First-principles data

RPBE//rev-vdW-DF2 gives the reaction Rh(C2H4)2(acac)* → Rh(CH3C(O)CHC(CH2)O)(C2H4)2* + H* on Rh(211) precovered with 7.9 NH per nm² (1.78 nm² cell, acac: acetylacetonate) a transition-state energy referenced to the vapour-phase reactant of 1.88 eV.